beta-Si3N4 (P63/m), N on Si's site, charge -1, atom: N with 2 N at 1.34 to 1.37 Å, part of the defect | r²SCAN | ground-state Bader charge of N 0.04 e
monoclinic HfO$_{2}$, tin-nitrogen pair (Sn$_{\mathrm{Hf}}$–N$_{\mathrm{i}}$), charge -3, on the O site with 3 Hf at 2.04 to 2.14 Å, atom: N with 3 Hf at 2.12 to 2.24 Å, 1 Sn at 2.14 Å and 5 O at 2.45 to 2.74 Å, part of the defect | r²SCAN | ground-state Bader charge of N -1.58 e
OH-terminated α-cristobalite SiO$_{2}$(101) bearing 4.9 single Si–OH groups per square nanometer, N atom (in C16H42N4Zr; bonded to H, 2 C and Zr) of reacted Zr(NEt2)4 (turned into C16H42N4Zr (with H2 from the slab, on O)), coverage 0.61 per nm² | r2SCAN on r2SCAN+rVV10 geometries (remark: other products may be lower) | ground-state Bader charge of N -1.19 e | atoms-in-molecules (AIM) charge on N with the core vacancy present and its charge counted -1.21 e | Bader electron gain ΔN of the adsorbate in response to core ionization (overestimates the transferred charge) 0.07
pristine AlN (10$\bar{1}$0) facet, surface N atom (bonded to H and 3 Al; level with the adsorbate-free surface's top heavy atom) beside reacted acetic acid (split into C2H3O2 (on Al) and H (on N)), coverage 1.08 per nm² | r2SCAN on r2SCAN+rVV10 geometries (remark: other products may be lower) | ground-state Bader charge of N -2.02 e | atoms-in-molecules (AIM) charge on N with the core vacancy present and its charge counted -1.59 e
Si2N2O (Cmc21), B on Si's site next to F on O's site, charge 0 | r²SCAN | N Bader charge (one atom, 3.2 Å from the defect center) -2.31 e | Si Bader charge (one atom, 3.3 Å from the defect center) 3.12 e | N Bader charge (one atom, 3.4 Å from the defect center) -2.31 e | Si Bader charge (one atom, 3.4 Å from the defect center) 3.12 e | mean Bader charge per atom for 2 N atoms lying 3.5 Å from the defect center -2.31 e | mean Bader charge per atom for 2 N atoms lying 3.8 Å from the defect center -2.31 e
Ru(0001), with a quarter layer of O in hcp hollows (2×2), N atom (bonded to 2 C and Zr; one of 2 alike) of intact adsorbed Zr(NMe2)4, coverage 0.99 per nm² | r2SCAN on r2SCAN+rVV10 geometries (remark: the hole is probably overscreened in this small cell) | atoms-in-molecules (AIM) charge on N with the core vacancy present and its charge counted -1.19 e | Bader electron gain ΔN of the adsorbate in response to core ionization (overestimates the transferred charge) 0.61
non-crystalline InGaZnO$_{4}$ carrying 6.9 OH per nm² of surface, N atom (bonded to 2 C and Ta; one of 2 alike) of intact adsorbed Ta(NMe2)5, coverage 0.86 per nm² | r2SCAN on r2SCAN+rVV10 geometries (remark: one small patch, and a learned potential made the glass; the surface is metastable, as it has a lower form; at best metastable, as a reacted form is lower) | ground-state Bader charge of N -1.25 e | atoms-in-molecules (AIM) charge on N with the core vacancy present and its charge counted -1.19 e | Bader electron gain ΔN of the adsorbate in response to core ionization (overestimates the transferred charge) 0.11 | peak-to-peak variation of the initial-state nitrogen 1s shift among like atoms 0.05 eV
bare Rh(111), N atom (bonded to 2 C and Zr, and to Rh of the surface; one of 3 alike) of intact adsorbed Zr(NMe2)4, coverage 1.01 per nm² | r2SCAN on r2SCAN+rVV10 geometries | ground-state Bader charge of N -1.19 e | atoms-in-molecules (AIM) charge on N with the core vacancy present and its charge counted -1.18 e | Bader electron gain ΔN of the adsorbate in response to core ionization (overestimates the transferred charge) 0.67 | peak-to-peak variation of the initial-state nitrogen 1s shift among like atoms 0.05 eV
clean Ir(111), N atom (in H3N2; bonded to 2 H and N, and to Ir of the surface) of the adsorbed product of the step N2H4 → NHNH2* + H* (N2H4 dissociates at a bond to H), coverage 0.98 per nm² | r2SCAN on r2SCAN+rVV10 geometries (remark: the product may have lower forms) | ground-state Bader charge of N -0.80 e | atoms-in-molecules (AIM) charge on N with the core vacancy present and its charge counted -1.00 e | Bader electron gain ΔN of the adsorbate in response to core ionization (overestimates the transferred charge) 0.64
c-BN, silicon-vacancy pair (Si$_{\mathrm{B}}$–V$_{\mathrm{N}}$), charge -2, atom: N with 3 B at 1.52 to 1.53 Å and 1 Si at 2.04 Å, 2.0 Å from the defect | r²SCAN | ground-state Bader charge of N -2.23 e | Δq$_{Bader}$(N) relative to the pristine bulk -0.04 e
α-GaN, fluorine-magnesium pair (F$_{\mathrm{N}}$–Mg$_{\mathrm{Ga}}$), charge +1 | r²SCAN | mean Bader charge per atom for 3 N atoms lying 2.5 Å from the defect center -1.73 e | mean Bader charge per atom for 2 Ga atoms lying 2.7 Å from the defect center 1.61 e | Ga Bader charge (one atom, 2.8 Å from the defect center) 1.61 e | mean Bader charge per atom for 3 N atoms lying 3.3 Å from the defect center -1.60 e | mean Bader charge per atom for 2 Ga atoms lying 3.8 Å from the defect center 1.62 e | mean Bader charge per atom for 2 N atoms lying 3.8 Å from the defect center -1.61 e
amorphous Al$_{2}$O$_{3}$ film with TaN(001) top and bottom electrodes and 4.8 × 10¹⁴ cm⁻² of extra oxygen, N atom (bonded to 5 Ta at 2.07 to 2.34 Å; 2.3 Å from the defect's centre; 4.0 Å into the electrode from the electrode's outer plane) at interstitial O (3.3 Å into the electrode from the electrode's outer plane) in a stack | r²SCAN (remark: one small model of the interface; the stack has a lower, rebuilt form; includes a wider rearrangement of the stack) | ground-state Bader charge of N -1.72 e
pristine TiN (100) facet, N atom (bonded to 2 C and Ta; N-C 1.44 to 1.46 Å, N-Ta 2.05 Å) of intact adsorbed Ta(NMe2)5, coverage 0.86 per nm² | r2SCAN on r2SCAN+rVV10 geometries | ground-state Bader charge of N -1.22 e
clean Mo(110), N atom (bonded to C and N, and to 2 Mo of the surface) of intact adsorbed benzotriazole, coverage 0.89 per nm² | r2SCAN on r2SCAN+rVV10 geometries | ground-state Bader charge of N -0.85 e | atoms-in-molecules (AIM) charge on N with the core vacancy present and its charge counted -0.91 e | Bader electron gain ΔN of the adsorbate in response to core ionization (overestimates the transferred charge) 0.85
OH- and H-passivated Si(100)-2×1 (one of each per dimer, OH lining one side of the row and H the other), N atom (in C11H24N3Zr; bonded to H, 2 C and Zr) of reacted ZrCp(NMe2)3 (turned into C11H24N3Zr (with H from the slab, on O)), coverage 0.85 per nm² | r2SCAN on r2SCAN+rVV10 geometries (remark: other products may be lower) | ground-state Bader charge of N -1.17 e | atoms-in-molecules (AIM) charge on N with the core vacancy present and its charge counted -1.22 e | Bader electron gain ΔN of the adsorbate in response to core ionization (overestimates the transferred charge) 0.12